Simulation summary

| Compound | Method | Remark | W$_{sep}$ [J/m2] |
|---|---|---|---|
| [1$\bar{1}$0] asymmetric tilt boundary Σ9 (11 11 $\bar{1}$)/($\bar{1}$$\bar{1}$1) in fcc-Ir | RPBE | not checked against measurements | 3.42 |